{"compound": "Y3In5N8", "space_group": "No. 35", "system": "+2.4% biaxial (001) strain at constant perpendicular cell length", "method": "PET-OMAD-S (machine-learned potential)", "strain-induced change in total energy [meV/atom]": 18.07, "⟨σ_∥⟩ (tension positive) [GPa]": 8.573}
{"compound": "AgGaSeTe", "space_group": "No. 99", "method": "SCAN", "D(E) averaged from about 0.2 eV below to about 0.2 eV above E_F [states/eV per atom]": 0.381, "Fermi-surface average of v_F [10⁵ m/s]": 6.831}
{"compound": "Li2CdSnS4", "space_group": "I-42m", "method": "PBEsol+D3", "θ_D^el [K]": 253.0}
{"compound": "Zn4GeSi3N8", "space_group": "P-4", "method": "HSE06@PBE", "calculated band gap E_g [eV]": 4.65}
{"compound": "Pb2OFCl", "space_group": "No. 67", "system": "under biaxial strain of +1.6% in the (001) plane", "method": "PBE", "strain-induced change in total energy [meV/atom]": 2.035, "⟨σ_∥⟩ (tension positive) [GPa]": 1.000}
{"compound": "Ti3Pd", "space_group": "No. 221", "method": "r²SCAN", "volume per atom [Å^3/atom]": 16.3}
{"compound": "B2PN", "system": "sheet, +1.6% uniaxial strain along a shortest lattice vector", "method": "HSE06", "calculated direct band gap [eV]": 3.045}
{"compound": "GeTiO3", "system": "sheet", "method": "r²SCAN+rVV10", "conduction band minimum below the vacuum level [eV]": 4.09}